WNb₂S₆ (space group #12) | r²SCAN+D3(BJ) (remark: doubtful) | density of states within about 0.2 eV of the Fermi level: 0.300 states/eV per atom
AgMgSr₆, (100) thin film, thickness ≈ 9 Å, indexed as {110} in the underlying tetragonal cell, Cd substituted for the outermost Mg | DFT (PBEsol) | density of states within about 0.2 eV of the Fermi level: 1.127 states/eV per atom